PBE run on zinc-blende aluminum antimonide finished: theoretical Eg = 1.2 eV [measured: band gap 1.58 eV (indirect)]
vdW-DF-cx run on (100)-oriented t-hafnium oxide surface, film thickness 8.9 Å finished: theoretical Eg = 3.3 eV [measured: bulk HfO2 (phase not stated): band gap 5.9 eV]
PBE run on Al1 Ga1 Sb2 (space group R3m) finished: theoretical Eg = 0.2 eV
HSE06 run on (101̄0)-oriented 2H-aluminum phosphide surface, film thickness 16.8 Å finished: theoretical Eg = 2.6 eV [measured: bulk AlP (F-43m): band gap 2.52 eV (0 K, indirect)]